DFT results

ordered Cd0.75Hg0.25Se (010) surface (No. 31), 14.9-Å-thick slab; DFT (PBEsol); computed smallest direct gap: 0.744 eV
ZrPdGe (001) surface (No. 62), 11.5-Å-thick slab; DFT (r2SCAN); surface energy per unit area: 2.24 J m⁻²